Calculated properties

crystal  symmetry  system  theory  remark  surface energy [J/m2]
monoclinic scandium gallium aluminum nitride ScGa2Al3N6  C2/m  (010) surface plane, 13.4 Å slab  GGA-PBE  -  2.6
monoclinic intermetallic Ni2Al5  C2/m  (100) surface plane, 8.9 Å slab  PET-OMat-S (machine-learned potential)  -  1.1
rhombohedral ordered Cd0.5Zn0.5S0.5Se0.5  R3m  (11-20) surface plane, 12.0 Å slab  MACE-MPA-0 (machine-learned potential)  -  0.2
WC-type molybdenum phosphide  -  (11-20) surface plane, 6.4 Å slab  GGA-PBEsol  doubtful: it includes the strain energy of another functional's geometry  2.7
α-molybdenum monoboride  -  (110) surface plane, 6.6 Å slab  PET-OMAD-S (machine-learned potential)  -  2.8
rhombohedral ordered Ga0.5Al0.5Sb  R3m  (11-20) surface plane, 8.8 Å slab  PET-OMat-S+D3(BJ) (machine-learned potential)  -  0.7
ferroelectric LN  R3c  (11-20) surface plane, 7.8 Å slab  SevenNet-0+D3(BJ) (machine-learned potential)  -  1.3
monoclinic ordered Ga0.8Al0.2P0.2As0.8  Cm  (010) surface plane, 4.0 Å slab  GGA-PBEsol  -  0.6
orthorhombic ordered W0.5Mo0.5  Cmmm  (010) surface plane, 8.9 Å slab  LDA (VWN)  doubtful: it includes the strain energy of another functional's geometry  3.4
rhombohedral nickel carbide (Ni3C)  R-3c  (10-10) surface plane, 3.9 Å slab  GGA-PBEsol  -  2.6
orthorhombic intermetallic TaWMo  Fmm2  (010) surface plane, 6.9 Å slab  PET-OMat-S (machine-learned potential)  -  2.8
orthorhombic tantalum tungsten nitride TaWN2  Imm2  (100) surface plane, 5.8 Å slab  GGA-PBE  -  2.3